Calculated properties

When rhombohedral Sc2SnSe in R-3m is calculated with r2SCAN (remark: doubtful: it relaxed to a cell whose proportions differ from the given one's by over 8%), the bulk modulus is 70 GPa.
We ran HSE06 on tetragonal Sc3AgIn2 in P4/mmm and found that its bulk modulus is 76 GPa.
We ran PBEsol on rhombohedral CaLa2Cu in R-3m and found that its bulk modulus is 24 GPa.
We ran r2SCAN on orthorhombic Sc2YN3 in Immm and found that its bulk modulus is 194 GPa.
When monoclinic Ga2Al2P3Sb in C2 is calculated with PBEsol, the bulk modulus is 75 GPa.
We ran PBEsol on tetragonal HfTaCd in P4/nmm and found that its bulk modulus is 113 GPa.
When tetragonal SrCu2SiS4 in I-42m is calculated with PET-MAD-S 1.6 (machine-learned potential), the bulk modulus is 65 GPa.
We ran PBEsol on tetragonal YSc2GaC in P4/mmm and found that its bulk modulus is 99 GPa.